Within r2SCAN+rVV10 + harmonic transition-state theory on rescaled r2SCAN geometries and vibrations, N migration by the interstitial mechanism in PtAl2 in Fm-3m (under 1 bar each of NH3 and H2, as if the solution stayed dilute and no compound formed) (remark: not checked against measurements; the lowest interstitial has a host atom off its site, which may take a high barrier to reach; in the undisturbed crystal it would dissolve less, bind to vacancies much more strongly and perhaps move faster) is found to have a log10 of the permeability in atoms/(m s) (100 °C) of -7.2 and a log10 of the permeability in atoms/(m s) (400 °C) of 6.8.